Calculated properties

Q: What does DFT (r2SCAN) give for CdAu3 (space group I4/mmm) (uniaxial strain ∥ [110]: -1%)?
A: The a is 4.145 Å, the lattice constant c is 8.416 Å, the ρ_calc is 16.16 g/cm3, the average nearest-neighbor distance ⟨dNN⟩ is 2.914 Å, the shortest Cd–X distance (X in the first shell) is 2.914 Å and the maximum first-shell Cd–neighbour separation r_max is 2.953 Å.

Q: What does DFT-PBEsol give for Bi2SO5 (space group P1) (at 5 GPa)?
A: The cell volume per atom is 13.0 Å³/atom.

Q: What does DFT-PBEsol give for Ni5Fe2Cr (space group I4/mmm) (remark: doubtful)?
A: The magnetization M is 0.66 μ_B/atom.

Q: What does hybrid DFT (HSE06) give for B2 HfNi (space group Pm-3m) (remark: doubtful: it includes the strain energy of another functional's geometry)?
A: The relative total energy (P31m phase taken as zero) is 17.05 meV/atom.